DFT results

According to vdW-DF2, InSbNb2O8 [C2] (remark: doubtful: it includes the strain energy of another functional's geometry) has an excess enthalpy over a mechanical mixture of C2/c InNbO4 and C2/c SbNbO4 of 18.52 meV atom⁻¹.